Calculated properties

We ran rigid-ion Morse (force field) on Ruddlesden-Popper Sr2SnO4 (I4/mmm) (-3% uniaxial strain along [110], other dimensions held) and found that its elastic strain energy is 9.039 meV per atom and its uniaxial normal stress (compression negative) is -6.688 GPa.
We ran EAM (force field) on full-Heusler Co2FeAl (biaxial ε∥ = +1.6%, (110) plane) and found that its elastic strain energy is 5.473 meV per atom and its average in-plane stress (tensile positive) is 4.310 GPa.
We ran SevenNet-0 (machine-learned potential) on MAX-phase Zr2InN (biaxial ε∥ = +0.8%, (0001) plane) and found that its elastic strain energy is 0.708 meV per atom and its average in-plane stress (tensile positive) is 0.803 GPa.
When La2YCu3O6 (C2/m) (+3% biaxial strain in the (001) plane) is calculated with SevenNet-l3i5 (machine-learned potential), the elastic strain energy is 9.714 meV per atom and the average in-plane stress (tensile positive) is 3.055 GPa.